Calculated properties

Task: estimate the LDA result for Cu2SSe in P3m1 (+1% biaxial strain in the (0001) plane).
Answer: electronic density of states near the Fermi level (within about 0.4 eV) 0.325 states/eV per atom, E_strained − E_unstrained 2.098 meV per atom and average in-plane stress (tensile positive) 1.785 GPa

Q: What does r2SCAN give for Ti8Mo4CN3 in P-3m1 (at 4 GPa)?
A: The electronic density of states near the Fermi level (within about 0.4 eV) is 0.816 states/eV per atom.

Q: What does MS2 give for monoclinic MoSeO4 in P2/m?
A: The electronic density of states near the Fermi level (within about 0.4 eV) is 0.261 states/eV per atom and the max. atomic spin moment m_s is 1.283 μ_B.

Task: estimate the PBEsol result for Ru3PtNi8 in C2/m (on the lattice of Fe3PtNi8).
Answer: electronic density of states near the Fermi level (within about 0.4 eV) 1.644 states/eV per atom

Task: estimate the PBEsol result for cubic Ca3Au8 in Im-3m (pressure: 3 GPa).
Answer: electronic density of states near the Fermi level (within about 0.4 eV) 0.411 states/eV per atom

Q: What does RPBE give for hexagonal La5Sb3 in P6_3/mcm (same cell size and shape as La5Pb3)?
A: The electronic density of states near the Fermi level (within about 0.4 eV) is 1.149 states/eV per atom.

Task: estimate the rev-vdW-DF2 result for tetragonal V2Al5 in P4/mbm ((001) in-plane biaxial strain of +1%, no out-of-plane cell relaxation).
Answer: electronic density of states near the Fermi level (within about 0.4 eV) 0.601 states/eV per atom

Task: estimate the PBE result for hexagonal TaNbN2 in P-6 (uniaxially strained by +2% along [0001]).
Answer: electronic density of states near the Fermi level (within about 0.4 eV) 0.144 states/eV per atom, E_strained − E_unstrained 7.775 meV per atom and uniaxial stress σ (positive in tension) 10.28 GPa

Task: estimate the PBEsol result for Chevrel-phase LiMo6Se8 in R-3 (uniaxially strained by +3% along [1-100]).
Answer: electronic density of states near the Fermi level (within about 0.4 eV) 0.540 states/eV per atom, E_strained − E_unstrained 1.574 meV per atom and uniaxial stress σ (positive in tension) 0.901 GPa

Task: estimate the PBEsol result for hexagonal HfZrMo2N4 in P-6m2 (biaxial ε_∥ = +2%, (0001) plane) (remark: doubtful: the average over energy may be far from the value at the Fermi level itself, and can even change the other way).
Answer: electronic density of states near the Fermi level (within about 0.4 eV) 0.326 states/eV per atom

Q: What does r2SCAN give for hexagonal Sn3C2Ge in P6_3mc?
A: The electronic density of states near the Fermi level (within about 0.4 eV) is 0.192 states/eV per atom.

Q: What does PBEsol give for Ti5Mo2C3N4 in Cm?
A: The electronic density of states near the Fermi level (within about 0.4 eV) is 0.410 states/eV per atom.

Task: estimate the PBEsol result for LaRu4P12 in Im-3 (-1.6% biaxial strain in the (111) plane).
Answer: electronic density of states near the Fermi level (within about 0.4 eV) 0.197 states/eV per atom, E_strained − E_unstrained 9.071 meV per atom and average in-plane stress (tensile positive) -6.037 GPa

Q: What does r2SCAN give for monoclinic VNbO4 in P2_1 (spin-polarized, FM)?
A: The electronic density of states near the Fermi level (within about 0.4 eV) is 0.212 states/eV per atom, the spin polarisation of the electronic states near the Fermi level is 88.59 % and the max. atomic spin moment m_s is 1.777 μ_B.

Q: What does PBE give for monoclinic ZrTiSi4 in C2/m?
A: The electronic density of states near the Fermi level (within about 0.4 eV) is 0.263 states/eV per atom.

Q: What does LDA give for tetragonal antimony in P4/mmm (remark: doubtful)?
A: The electronic density of states near the Fermi level (within about 0.4 eV) is 0.579 states/eV per atom.

Task: estimate the PBEsol result for Zn2Re2O7 in Fd-3m.
Answer: electronic density of states near the Fermi level (within about 0.4 eV) 0.585 states/eV per atom, spin polarisation of the electronic states near the Fermi level -2.41 % and max. atomic spin moment m_s 0.551 μ_B

Q: What does PBE give for trigonal TiNbAlC in P-3m1?
A: The electronic density of states near the Fermi level (within about 0.4 eV) is 0.344 states/eV per atom.

Q: What does r2SCAN give for Ti2RuAl3 in I-4m2 (+2.4% biaxial strain in the (001) plane, other dimensions held)?
A: The electronic density of states near the Fermi level (within about 0.4 eV) is 0.490 states/eV per atom.

Task: estimate the PBEsol result for monoclinic niobium dioxide in C2/m (biaxial ε_∥ = +1.2%, (100) plane).
Answer: electronic density of states near the Fermi level (within about 0.4 eV) 0.314 states/eV per atom, E_strained − E_unstrained 2.347 meV per atom and average in-plane stress (tensile positive) 2.409 GPa

Q: What does r²SCAN+D3(BJ) give for orthorhombic WMoP2I2 in Pmc2_1 (uniaxially strained by +1% along [001])?
A: The electronic density of states near the Fermi level (within about 0.4 eV) is 0.548 states/eV per atom, the E_strained − E_unstrained is 0.752 meV per atom and the uniaxial stress σ (positive in tension) is 1.329 GPa.

Task: estimate the PBE result for hexagonal TaNbCN in P-6 (biaxial ε_∥ = +0.75%, (11-20) plane).
Answer: electronic density of states near the Fermi level (within about 0.4 eV) 0.360 states/eV per atom, E_strained − E_unstrained 1.964 meV per atom and average in-plane stress (tensile positive) 3.796 GPa

Q: What does PW91 give for Bi2Se in P-3m1 (-2.4% biaxial strain in the (10-10) plane) (remark: doubtful)?
A: The electronic density of states near the Fermi level (within about 0.4 eV) is 0.415 states/eV per atom.

Task: estimate the PW91 result for WMo2N3 in P-6m2.
Answer: electronic density of states near the Fermi level (within about 0.4 eV) 0.460 states/eV per atom